Calculations on the (010) surface plane of V5Ir in Cmmm (12.5 Å thick) with PBEsol yield an E_vac − EF of 4.8 eV.
Calculations on the (101) surface of Zr2Co2Sn in P4/mbm (11.9 Å film) with r²SCAN+rVV10 yield an E_vac − EF of 3.7 eV.
Calculations on the (110) surface plane of TiNiCuAl in F-43m (6.2 Å thick) with LDA yield an E_vac − EF of 4.5 eV.
Calculations on the (100) surface plane of HfGeSe in P4/nmm (14.7 Å thick) with PBEsol yield an E_vac − EF of 4.3 eV.
With HISS, we obtain for the (110) surface of YbPb in P4/mmm (5.0 Å film) an E_vac − EF of 2.8 eV.
With r²SCAN+SOC, we obtain for the (10-10) surface plane of Au5CuSn6 in P-31m (6.4 Å thick) an E_vac − EF of 4.5 eV.
With HSE06, we obtain for the (110) surface plane of AgInSn2 in P4/mmm (7.0 Å thick) (remark: doubtful) an E_vac − EF of 4.2 eV.
With r2SCAN, we obtain for the (11-20) surface of Mn2Fe5Co in P-6m2 (3.7 Å film) (remark: doubtful) an E_vac − EF of 3.8 eV.
With r²SCAN+SOC, we obtain for the (110) surface plane of ordered Hf0.5Zr0.5Ag in P4mm (9.7 Å thick) an E_vac − EF of 4.2 eV.
Calculations on the (100) surface plane of TiAgAl2 in I-4m2 (9.7 Å thick) with r2SCAN yield an E_vac − EF of 4.2 eV.
With HSE12s, we obtain for the (101) surface of Ga-III in I4/mmm (9.5 Å film) (remark: doubtful) an E_vac − EF of 4.0 eV. In experiments on Ga (A11, Cmce), the work function is 4.16 eV (photoelectric).
Calculations on the (10-10) surface plane of LiYCu2P2 in P-3m1 (3.4 Å thick) with BEEF-vdW yield an E_vac − EF of 4.3 eV.
Calculations on the (10-11) surface plane of Li3In2 in R-3m (11.7 Å thick) with WC yield an E_vac − EF of 3.3 eV.
Calculations on the (101) surface plane of MgZr4Cu in P4/mmm (12.1 Å thick) with HISS yield an E_vac − EF of 3.2 eV.
Calculations on the (100) surface of Ti2NbCN2 in I4mm (7.6 Å film) with BLYP yield an E_vac − EF of 2.7 eV.
Calculations on the (100) surface of TiMoAl2 in Imm2 (12.2 Å film) with WC yield an E_vac − EF of 3.7 eV.
With HSE12, we obtain for the (110) surface of Ti4VPd3 in P4/mmm (6.1 Å film) an E_vac − EF of 4.1 eV.
With r2SCAN, we obtain for the (110) surface plane of TiNbRu2 in P4/mmm (6.5 Å thick) an E_vac − EF of 4.5 eV.
Calculations on substitutional Bi on the Se site (Bi_Se) (site 4 of 5) in a sheet of Ga6Se5S (1-in-15 replacement) with PBEsol (remark: doubtful) yield an E_vac − EF of 5.5 eV.
Calculations on the (100) surface plane of Ni2ZrGe2 in I4/mmm (5.7 Å thick) with BEEF-vdW yield an E_vac − EF of 4.6 eV.
With r²SCAN+SOC, we obtain for the (100) surface plane of BaMg2Ga6 in Immm (6.5 Å thick) an E_vac − EF of 3.7 eV.
Calculations on the (100) surface of BaZnAlSi2 in I-4m2 (4.4 Å film) with HSE06 yield an E_vac − EF of 3.3 eV.
With PBEsol, we obtain for the (10-10) surface plane of Y6FeSn2 in P-62m (7.0 Å thick) an E_vac − EF of 3.2 eV.
Calculations on substitutional S on the Se site (S_Se) in a sheet of Ta2BSe2 (1-in-14 replacement) with r²SCAN+D3(BJ)-ATM (remark: doubtful) yield an E_vac − EF of 5.3 eV.
Calculations on a (001) thin film of HfCoAl2 (film thickness ~13 Å, plane indexed on the ordered lattice, Sn replacing the outermost Al atoms) with HSE06 yield an E_vac − EF of 4.6 eV.
With PBEsol, we obtain for the (100) surface of W6Mo in I4/mmm (4.7 Å film) an E_vac − EF of 4.2 eV.
Calculations on the (11-20) surface plane of Ti2In in P63/mmc (7.0 Å thick) with PBEsol yield an E_vac − EF of 4.5 eV.
Calculations on substitutional I on the Te site (I_Te) (6-fold site) in a sheet of Bi3Te4 (x_I = 25%) with r2SCAN (remark: doubtful) yield an E_vac − EF of 4.4 eV.
Calculations on the (100) surface plane of InSn3Bi in P21/m (7.7 Å thick) with HSE12s+SOC yield an E_vac − EF of 3.8 eV.
With r2SCAN, we obtain for the (101) surface plane of Co3PdNi2 in P4/mmm (9.8 Å thick) an E_vac − EF of 4.5 eV.
With LDA, we obtain for the (110) surface plane of V4Pt5Au in P4/mmm (7.6 Å thick) an E_vac − EF of 4.9 eV.
With r2SCAN, we obtain for a (101) thin film of BaCo2Si2 (slab thickness of about 11 Å, surface indexed in the ordered cell) an E_vac − EF of 4.1 eV.